Calculated properties

compound, functional, remark, result
"amorphous germanium-antimony-selenium (7 at.% Ge, 12 at.% Sb and 81 at.% Se)", r2SCAN+rVV10, a learned potential made the glass, harmonic heat capacity at 500 K 0.293 kJ/(kg K); harmonic heat capacity at 600 K 0.295 kJ/(kg K)
amorphous In₁₉.₄Ga₇.₅Sn₇.₁Zn₅.₆O₆₀.₃, r2SCAN+rVV10, a learned potential made the glass, harmonic heat capacity at 100 K 0.176 kJ/(kg K); harmonic heat capacity at 150 K 0.256 kJ/(kg K); harmonic heat capacity at 200 K 0.317 kJ/(kg K); harmonic heat capacity at 250 K 0.362 kJ/(kg K); harmonic heat capacity at 300 K 0.394 kJ/(kg K); harmonic heat capacity at 400 K 0.435 kJ/(kg K)
amorphous Al₂₉.₅Hf₆.₁Ta₂.₃O₆₂.₁, r2SCAN+rVV10, a learned potential made the glass, harmonic heat capacity at 100 K 0.159 kJ/(kg K); harmonic heat capacity at 150 K 0.270 kJ/(kg K); harmonic heat capacity at 200 K 0.368 kJ/(kg K); harmonic heat capacity at 250 K 0.447 kJ/(kg K); harmonic heat capacity at 300 K 0.509 kJ/(kg K); harmonic heat capacity at 400 K 0.594 kJ/(kg K)
amorphous iron-phosphorus (87 at.% Fe and 13 at.% P), r²SCAN, a learned potential made the glass, harmonic heat capacity at 100 K 0.246 kJ/(kg K); harmonic heat capacity at 150 K 0.338 kJ/(kg K); harmonic heat capacity at 200 K 0.387 kJ/(kg K); harmonic heat capacity at 250 K 0.415 kJ/(kg K); harmonic heat capacity at 300 K 0.432 kJ/(kg K); harmonic heat capacity at 400 K 0.450 kJ/(kg K)
amorphous Hf52Nb23Al14La11 oxide, r2SCAN+rVV10, a learned potential made the glass, harmonic heat capacity at 500 K 0.400 kJ/(kg K); harmonic heat capacity at 600 K 0.414 kJ/(kg K)
amorphous Ta₁₂Al₁₁.₆Hf₉.₇O₆₆.₇, r2SCAN+rVV10, a learned potential made the glass, harmonic heat capacity at 500 K 0.410 kJ/(kg K); harmonic heat capacity at 600 K 0.427 kJ/(kg K)
"amorphous cobalt-iron-boron (44 at.% Co, 33 at.% Fe and 23 at.% B)", r²SCAN, a learned potential made the glass, harmonic heat capacity at 500 K 0.502 kJ/(kg K); harmonic heat capacity at 600 K 0.511 kJ/(kg K)
amorphous ITZO (Sn:In:Zn = 70:20:10), r2SCAN+rVV10, a learned potential made the glass, harmonic heat capacity at 500 K 0.443 kJ/(kg K); harmonic heat capacity at 600 K 0.457 kJ/(kg K)
amorphous Sn₁₉.₁Zn₁₀.₉Zr₄.₁In₃.₄O₆₂.₅, r2SCAN+rVV10, a learned potential made the glass, harmonic heat capacity at 500 K 0.473 kJ/(kg K); harmonic heat capacity at 600 K 0.488 kJ/(kg K)
"amorphous Si₀.₄₅₆C₀.₅₄₄:H (21 at.% H, density 2.476 g/cm³)", r2SCAN+rVV10, a learned potential made the glass, harmonic heat capacity at 100 K 0.167 kJ/(kg K); harmonic heat capacity at 150 K 0.341 kJ/(kg K); harmonic heat capacity at 200 K 0.514 kJ/(kg K); harmonic heat capacity at 250 K 0.671 kJ/(kg K); harmonic heat capacity at 300 K 0.806 kJ/(kg K); harmonic heat capacity at 400 K 1.01 kJ/(kg K)
"amorphous iron-nickel-silicon-boron (57 at.% Fe, 14 at.% Ni, 7 at.% Si and 22 at.% B)", r²SCAN, a learned potential made the glass, harmonic heat capacity at 500 K 0.526 kJ/(kg K); harmonic heat capacity at 600 K 0.536 kJ/(kg K)
amorphous B₂₇.₂Sr₁₆O₅₆.₈, r2SCAN+rVV10, a learned potential made the glass, harmonic heat capacity at 100 K 0.279 kJ/(kg K); harmonic heat capacity at 150 K 0.384 kJ/(kg K); harmonic heat capacity at 200 K 0.466 kJ/(kg K); harmonic heat capacity at 250 K 0.534 kJ/(kg K); harmonic heat capacity at 300 K 0.592 kJ/(kg K); harmonic heat capacity at 400 K 0.683 kJ/(kg K)